Calculated properties

ZnCrAsO6 in P4_2nm by r2SCAN+U => average chromium spin moment with its induced spin polarisation included 1 μ_B
K3Mg2VF9 in P-3m1 by r2SCAN+U => average vanadium spin moment with its induced spin polarisation included 3 μ_B
Y2CoIrAl in Imm2 by r²SCAN => average cobalt spin moment with its induced spin polarisation included 0.98 μ_B
BaLaZnRuO6 in P1 by r²SCAN => average ruthenium spin moment with its induced spin polarisation included 3 μ_B
EuV2Al20 in Fd-3m by r2SCAN+U => average europium spin moment with its induced spin polarisation included 6.79 μ_B
NaMn(SO4)2 in C2/m by r2SCAN+U => average manganese spin moment with its induced spin polarisation included 4 μ_B
NaCuPO4 in P2_12_12_1 by r2SCAN+U => average copper spin moment with its induced spin polarisation included 1 μ_B
Sr2CaRhO6 in P21/c by r²SCAN => average rhodium spin moment with its induced spin polarisation included 2.9 μ_B
TlFe3(SO4)2(OH)6 in R-3m by r2SCAN+U => average iron spin moment with its induced spin polarisation included 5 μ_B
Na4EuSi2Po6 in C2 by r2SCAN+U => average europium spin moment with its induced spin polarisation included 6.97 μ_B
K2MnVF6 in Fm-3m by r2SCAN+U => average manganese spin moment with its induced spin polarisation included 5 μ_B, average vanadium spin moment with its induced spin polarisation included 3 μ_B
LiBa3PtO6 in R-3c by r²SCAN => average platinum spin moment with its induced spin polarisation included 0.99 μ_B
CaMn4Al8 in I4/mmm by r²SCAN (remark: With all its spins parallel, the crystal lies 18 meV per spin above this order in r2SCAN, which is far more than in the model. So its spins don't follow the model, and none of these values can be relied on) => average manganese spin moment with its induced spin polarisation included 2.89 μ_B
Ba2LaIrO6 in Fm-3m by r²SCAN => average iridium spin moment with its induced spin polarisation included 1.98 μ_B
K4TcO4 in C2/m by r²SCAN => average technetium spin moment with its induced spin polarisation included 1 μ_B
Ba2RhRuO6 in C2/m by r²SCAN => average ruthenium spin moment with its induced spin polarisation included 2.98 μ_B
potassium hexachlorotechnetate in Fm-3m by r2SCAN+rVV10 => average technetium spin moment with its induced spin polarisation included 3 μ_B
ScFe3C in Pm-3m by r²SCAN (remark: With all its spins parallel, the crystal lies 20 meV per spin above this order in r2SCAN, which is far more than in the model. So its spins don't follow the model, and none of these values can be relied on) => average iron spin moment with its induced spin polarisation included 1.64 μ_B
Na3Ni2CoO6 in C2/m by r2SCAN+U => average nickel spin moment with its induced spin polarisation included 1.5 μ_B, average cobalt spin moment with its induced spin polarisation included 1 μ_B
CsRbHgF6 in P3m1 by r²SCAN => average mercury spin moment with its induced spin polarisation included 2 μ_B
Hf2Fe2Al in Cmmm by r²SCAN => average iron spin moment with its induced spin polarisation included 1.62 μ_B
HoFeO3 in Pnma by r²SCAN => average iron spin moment with its induced spin polarisation included 4.73 μ_B
LaMn3Sc4O12 in Im-3 by r2SCAN+U => average manganese spin moment with its induced spin polarisation included 4 μ_B
Mn(AsF6)2 in P-1 by r2SCAN+U+rVV10 => average manganese spin moment with its induced spin polarisation included 5 μ_B